Simulation summary

Formula, Space group, Case, expt., Functional, Remark, Result
rhombohedral B2 N1 P1, #160, -1% biaxial strain in the (0001) plane, -, GFN1-xTB (tight binding), without LO-TO splitting, highest phonon wavenumber at q = 0 (without LO–TO splitting) 963 1/cm
rhombohedral Sb1 Te3, #160, at 2 GPa, -, PBE+D3, -, mean atomic volume 30.5 Å3/atom
wurtzite gallium nitride, -, "+1% biaxial strain in the (0001) plane, other dimensions held", -, PBEsol, -, nearest-neighbor distance averaged over all atoms 1.960 Å; minimum distance from Ga to its nearest neighbors 1.960 Å; first-shell Ga bond distance (max.) 1.961 Å
monoclinic Pt1 S4 Ta1, #10, -, -, optB88-vdW, -, electronic density of states near the Fermi level (within about 0.2 eV) 0.581 states/eV per atom
LaAlO3, I4/mcm, -, "La2Al2O6 (R-3c): formation enthalpy = -3588 kJ/mol, or -3.7185 eV/atom (298 K)", PBE, doubtful: it includes the strain energy of another functional's geometry, formation energy per atom -3.23 eV per atom
Ta3WC4, C2/c, -, -, PET-MAD-S 1.6 (machine-learned potential), -, formation energy per atom -0.50 eV per atom
orthorhombic Nb1 S4 Ti1, #65, -, -, PBEsol, -, formation energy per atom -1.11 eV per atom
NbReSe2Te2, P3m1, -, -, vdW-DF-cx, -, calculated electronic band gap 0.00 eV
CuAu-ordered Ga₂PAs, #115, -1% biaxial strain in the (001) plane, -, GFN1-xTB (tight binding), -, mean atomic volume 22.9 Å3/atom
4H-Si, P63/mmc, "+3% biaxial strain in the (11-20) plane, other dimensions held", unstrained Si (phase not stated): hole mass = 0.16 m_e (smallest effective mass), GFN1-xTB (tight binding), -, hole eff. mass (directional harmonic avg.) 0.397 m_0; strain energy per atom 21.76 meV per atom; mean in-plane stress (negative in compression) 4.727 GPa
monoclinic Ge1 S1 Se3 Sn1, #6, +0.8% biaxial strain in the (001) plane, -, PET-MAD-S 1.6+D3(BJ) (machine-learned potential), -, strain energy per atom 1.367 meV per atom; mean in-plane stress (negative in compression) 1.133 GPa
ZnTe, R3m, -, "ZnTe (phase not stated): electron mass = 0.122 m_e (3.5 K, cyclotron resonance)", mBJ, -, electron band mass 0.16 m_0
monoclinic Ge1 O7 Si1 Y2, #8, -1% uniaxial strain along [010], -, r2SCAN, -, electron band mass 0.49 m_0
Rb2EuTa2O7, Cmcm, -, -, PBE+U, -, mean atomic volume 15.6 Å3/atom
WVS4, P-3m1, +2% biaxial strain in the (0001) plane, -, PBE+D3(BJ), -, mean atomic volume 17.5 Å3/atom
monoclinic Ge1 Ni2 Pt2 Si3, #6, +1.5% uniaxial strain along [100], -, PBE, -, "electronic density of states near the Fermi level (within about 0.2 eV) 0.262 states/eV per atom; strain energy per atom 1.736 meV per atom; σ (uniaxial, tension positive) 2.648 GPa"
monoclinic Al1 Ga1 In2 P4, #8, -1% biaxial strain in the (001) plane, -, HSEsol, -, calculated E_g (direct) 1.996 eV
monoclinic Br2 Cl2 Cu1 Sc1, #8, -, -, WC, -, calculated electronic band gap 0.67 eV
tetragonal K2 O7 Zn6, #136, -1.5% biaxial strain in the (100) plane, -, HSE06, -, calculated E_g (direct) 2.497 eV
TiWAs2, Imm2, -1% biaxial strain in the (010) plane, -, optB88-vdW, -, strain energy per atom 2.323 meV per atom; mean in-plane stress (negative in compression) -2.270 GPa
monoclinic Mo2 Nb1 W1, #6, +1.5% biaxial strain in the (001) plane, -, PET-OMAD-S (machine-learned potential), -, strain energy per atom 7.258 meV per atom; mean in-plane stress (negative in compression) 4.887 GPa
hexagonal Mg1 O3 Zn2, #186, -, -, r2SCAN+D3(BJ), doubtful: it includes the strain energy of another functional's geometry, formation energy per atom -2.09 eV per atom
TiMoRh3Co3, P4mm, +0.8% biaxial strain in the (001) plane, -, PET-OMat-S (machine-learned potential), -, mean atomic volume 13.0 Å3/atom
tetragonal Ag1 In1 Se4 Zn2, #121, -, -, r2SCAN+D3(BJ), -, calculated electronic band gap 0.83 eV
Hf3ZrSe8, Amm2, -, -, HSE06@PBE, -, calculated electronic band gap 1.00 eV
rhombohedral Ge1 Hg1 O3, #155, at 3 GPa, -, LDA, -, mean atomic volume 11.2 Å3/atom
orthorhombic Cr1 Mn1 Te2, #58, -0.75% biaxial strain in the (001) plane, -, LDA, -, first-shell Te bond distance (max.) 2.663 Å; lattice strain perpendicular to the (001) planes 0.614 %
rhombohedral Cd1 Pb1 S1 Se1, #160, -, -, PET-OMAD-S (machine-learned potential), -, bulk modulus 63 GPa
monoclinic O6 Ti2 Zr1, #5, -, -, PBEsol, doubtful, mean atomic volume 21.1 Å3/atom
orthorhombic Ge1 Si1 Ti1 Zr1, #25, -, -, PBE, doubtful: it includes the strain energy of another functional's geometry, formation energy per atom -0.50 eV per atom
monoclinic Br1 Cs2 I1 O6, #8, -, -, PBEsol, -, mean atomic volume 19.6 Å3/atom
L12 YPt₃, #221, -, -, r2SCAN, without LO-TO splitting, highest phonon wavenumber at q = 0 (without LO–TO splitting) 197 1/cm